Calculated properties

ZrWAl [Imma]
functional: r²SCAN
bare plasma frequency ωpl: 4.05 eV
vF,rms: 3.84 ×10⁵ m/s
ρλ: 12.6 ×10⁻¹⁶ Ω m²
plasma frequency along the direction where it is lowest: 3.91 eV
maximum plasma frequency: 4.18 eV
ρ × λ (best axis): 12.2 ×10⁻¹⁶ Ω m²

Y3MgFe [C2/m]
functional: r²SCAN
bare plasma frequency ωpl: 1.70 eV
vF,rms: 1.91 ×10⁵ m/s
ρλ: 36.5 ×10⁻¹⁶ Ω m²
plasma frequency along the direction where it is lowest: 1.53 eV
maximum plasma frequency: 1.85 eV
ρ × λ (best axis): 31.2 ×10⁻¹⁶ Ω m²

TiPd₆Al₅ [Immm, No. 71]
functional: r²SCAN
bare plasma frequency ωpl: 4.04 eV
vF,rms: 4.44 ×10⁵ m/s
ρλ: 14.1 ×10⁻¹⁶ Ω m²
plasma frequency along the direction where it is lowest: 3.10 eV
maximum plasma frequency: 4.57 eV
ρ × λ (best axis): 11.0 ×10⁻¹⁶ Ω m²

CaPd₂Ga₃ [P6/mmm, No. 191]
functional: r²SCAN
bare plasma frequency ωpl: 4.27 eV
vF,rms: 5.97 ×10⁵ m/s
ρλ: 17.9 ×10⁻¹⁶ Ω m²
plasma frequency along the direction where it is lowest: 3.66 eV
maximum plasma frequency: 5.29 eV
ρ × λ (best axis): 13.0 ×10⁻¹⁶ Ω m²

Hf₃Au₄Ge₂ [P-62m, No. 189]
functional: r²SCAN
bare plasma frequency ωpl: 2.49 eV
vF,rms: 4.27 ×10⁵ m/s
ρλ: 38.6 ×10⁻¹⁶ Ω m²
plasma frequency along the direction where it is lowest: 2.27 eV
maximum plasma frequency: 2.87 eV
ρ × λ (best axis): 28.0 ×10⁻¹⁶ Ω m²

Pt₂AuGa₄ [C2/m, No. 12]
functional: r²SCAN
bare plasma frequency ωpl: 6.55 eV
vF,rms: 9.20 ×10⁵ m/s
ρλ: 11.2 ×10⁻¹⁶ Ω m²
plasma frequency along the direction where it is lowest: 4.71 eV
maximum plasma frequency: 7.33 eV
ρ × λ (best axis): 9.27 ×10⁻¹⁶ Ω m²

LaMgZnGa2 [I-4m2]
functional: r²SCAN
bare plasma frequency ωpl: 4.06 eV
vF,rms: 6.90 ×10⁵ m/s
ρλ: 21.9 ×10⁻¹⁶ Ω m²
plasma frequency along the direction where it is lowest: 3.33 eV
maximum plasma frequency: 4.38 eV
ρ × λ (best axis): 20.5 ×10⁻¹⁶ Ω m²

Au₆Sn₂Bi [C2/c, No. 15]
functional: r²SCAN
bare plasma frequency ωpl: 3.92 eV
vF,rms: 6.00 ×10⁵ m/s
ρλ: 20.6 ×10⁻¹⁶ Ω m²
plasma frequency along the direction where it is lowest: 3.68 eV
maximum plasma frequency: 4.27 eV
ρ × λ (best axis): 18.1 ×10⁻¹⁶ Ω m²